DFT results

ordered Hf0.25Ti0.75O2 (space group Immm, No. 71), (001)-plane biaxial strain: +3.6% | GGA-PBE (remark: doubtful) | mean electron mass 1.15 m_e